Calculated properties

Q: What does HSE06 give for L12 Cu3Ag?
A: The DOS within ~0.2 eV of EF is 0.280 states/eV per atom and the avg. Fermi velocity vF is 11.28 10⁵ m/s.

Q: What does PBEsol give for Hf2Ti2Mn3Ir (Pmmm) (+1.6% biaxial strain in the (100) plane)?
A: The DOS within ~0.2 eV of EF is 0.794 states/eV per atom, the spin polarization around the Fermi energy is -45.11 %, the maximum local spin moment is 0.626 μ_B, the ΔE vs. the undeformed cell is 8.195 meV per atom and the average in-plane stress (σxx + σyy)/2 (tensile > 0) is 5.528 GPa.

Task: estimate the HISS result for C4H12Si (Pnma).
Answer: calculated VBM–CBM gap 7.9 eV

Q: What does PET-OMat-S (machine-learned potential) give for InAl4As4Sb (I-4m2) (at 2 GPa)?
A: The atomic volume is 25 Å3/atom.

Q: What does LDA give for β-BeO (-3% uniaxial strain along [100])?
A: The hole conductivity effective mass (directional harmonic mean) is 1.580 m_e.

Q: What does SevenNet-l3i5 (machine-learned potential) give for LiCo3C (Pm-3m)?
A: The softest optical mode frequency at q = 0 (negative if unstable) is 37.58 1/cm.

Task: estimate the HSE06 result for TiGeO4 (I-4) (+0.75% biaxial strain in the (001) plane).
Answer: unit-cell parameter a 5.667 Å, unit-cell parameter c 8.068 Å, calculated density 2.365 g/cm3, average nearest-neighbor distance 1.744 Å, shortest O–neighbor distance in the first coordination shell 1.734 Å and distance from oxygen to the furthest atom in its first coordination sphere 1.792 Å

Task: estimate the rSCAN result for Bi3SbSe2Te4 (Pm) (remark: doubtful: it includes the strain energy of another functional's geometry).
Answer: ΔEf -0.3 eV atom⁻¹

Task: estimate the PBEsol result for Zr2Co2Ni (Immm) (-0.8% biaxial strain in the (001) plane).
Answer: atomic volume 14 Å3/atom

Q: What does PET-OMAD-S (machine-learned potential) give for Ti3NiS6 (R-3) (+3% uniaxial strain along [1-100])?
A: The ΔE vs. the undeformed cell is 5.360 meV per atom and the uniaxial normal stress (compression negative) is 3.607 GPa.

Task: estimate the HSE12 result for Zn5HgSe3Te3 (P3m1) (at 1.5 GPa).
Answer: E_onset (α = 10 μm⁻¹) 3.501 eV, optical reflectance for 589 nm light 22.77 %, RI at 589 nm 2.813, optical constant k at λ = 589 nm 0.175, RI at 193 nm 2.486 and optical constant k at λ = 193 nm 2.078

Q: What does r2SCAN+D3(BJ) give for RbCl2 (I4/mmm) (+3% biaxial strain in the (110) plane)?
A: The hole conductivity effective mass (directional harmonic mean) is 1.278 m_e, the ΔE vs. the undeformed cell is 4.980 meV per atom and the average in-plane stress (σxx + σyy)/2 (tensile > 0) is 0.715 GPa.

Task: estimate the PBEsol result for CoAg2Cu3Sn6 (P3m1).
Answer: atomic volume 19 Å3/atom

Task: estimate the HSE06+D3 result for ZrSnTe4 (Cmc21) (+1.5% uniaxial strain along [010]).
Answer: calculated minimum direct energy gap 0.841 eV

Task: estimate the PET-OMat-S (machine-learned potential) result for BaLa2CdS5 (I4/mcm).
Answer: atomic volume 26 Å3/atom

Task: estimate the PET-OMAD-S (machine-learned potential) result for Hf3Zr3PdSb2 (P-62m) (remark: without LO-TO splitting).
Answer: top zone-centre optical mode 196 1/cm

Task: estimate the r2SCAN result for FrKCuAuTe2 (P3m1).
Answer: atomic volume 33 Å3/atom

Q: What does PBEsol give for Au2Ag2Sn3 (Amm2) (on the lattice of Ni2Ag2Sn3)?
A: The average nearest-neighbor distance is 2.695 Å and the average nearest-neighbor distance at the 10-coordinate Au site is 2.807 Å.

Task: estimate the mBEEF result for Pd2TeSeO6 (Cm).
Answer: electron effective mass 0.94 m_e

Task: estimate the EAM (force field) result for Ti2CoAl (I4/mmm) (remark: doubtful: it relaxed to a cell whose proportions differ from the given one's by over 8%).
Answer: atomic volume 16 Å3/atom

Task: estimate the MS0 result for CSi5 (C222) (+4.5% biaxial strain in the (010) plane).
Answer: ΔE vs. the undeformed cell 46.89 meV per atom and average in-plane stress (σxx + σyy)/2 (tensile > 0) 9.665 GPa

Q: What does r2SCAN+D3(BJ)-ATM give for HfVPt2Se8 (P2/m) (spins ferromagnetic)?
A: The atomic volume is 22 Å3/atom.

Task: estimate the optPBE-vdW result for Nb4W2CoNi (R-3m) (+2% biaxial strain in the (0001) plane).
Answer: net magnetization 0.1 μ_B/atom

Task: estimate the CHGNet 0.3.0 (machine-learned potential) result for Sc2MnCuSi4 (Amm2) (+2.4% biaxial strain in the (001) plane).
Answer: ΔE vs. the undeformed cell 10.13 meV per atom and average in-plane stress (σxx + σyy)/2 (tensile > 0) 4.511 GPa